Simulation summary

Task: estimate the HSE06 on r2SCAN geometries result for an H atom (of a hydroxyl; nearest O at 0.989 and 1.71 Å; its O has Ga at 2.01 Å (which has 5 O), Ga at 2.12 Å (6 O), In at 2.26 Å (5 O)) at interstitial H (charge +1; as a hydroxyl; nearest metals Ga at 2.4 Å, Ga at 2.5 Å, Ga at 2.6 Å, Ga at 2.6 Å and In at 2.7 Å) in amorphous In-Ga-Zn oxide (In:Ga:Zn = 1:4:1) (remark: such values missed their lab check, which had only other elements; a learned potential made the glass).
Answer: ²H QCC (C_Q) 0.220 MHz and electric field gradient asymmetry parameter 0.06

Q: What does ωB97X-D3(BJ) give for gaseous WO3⁻ (doublet, anion of: tungsten trioxide)?
A: The net atomic charge of tungsten in the Hirshfeld scheme is 0.49 e, the Hirshfeld charge on each O atom is -0.50 e, the spin population (Hirshfeld) of the tungsten atom is 1.00 and the unpaired spin population on each oxygen from Hirshfeld analysis is 0.00.